r²SCAN-L predicts that Ta on the Bi site in Bi₂O₂Te in I4/mmm (site fraction 1/10) (remark: doubtful: it includes the strain energy of another functional's geometry) has a substitution energy of -0.82 eV.
HSE06 hybrid DFT gives CaIr₂SiGe(100) surface in P4/nmm (film thickness 4.1 Å) (remark: doubtful) a work function Φ of 4.03 eV.
r2SCAN meta-GGA gives Hf₂WIrO₈ in Cmmm a lattice constant a of 6.643 Å, a b of 6.667 Å and a c of 6.430 Å.
HSE06 hybrid DFT gives a neutral C-on-N antisite in AgNCO in R-3 (24-atom cell) a calculated maximum bandgap in the neighbourhood of the Fermi energy of 2.161 eV, a calculated energy gap between occupied and unoccupied states of 1.383 eV, a net spin magnetisation per cell of 1 Bohr magnetons and a maximum local spin moment of 0.203 Bohr magnetons.
r2SCAN meta-GGA predicts that PuRh₃(111) surface in Pm3̄m (film thickness 9.1 Å) (remark: doubtful) has a specific surface energy of 1.87 J m-2.
HSE06 hybrid DFT predicts that Ag₂GeSSe₂(100) surface in Cmc2₁ (film thickness 18.2 Å) has a specific surface energy of 0.08 J m-2.
PET-OMAD-S (machine-learned potential) predicts that Ti₂Ru(010) surface in Cmcm (film thickness 6.6 Å) has a specific surface energy of 2.36 J m-2.
r²SCAN+D3(BJ) predicts that a sheet of VSe2 in P63/mmc (2 layers) has a cleaving energy of 0.46 J m-2.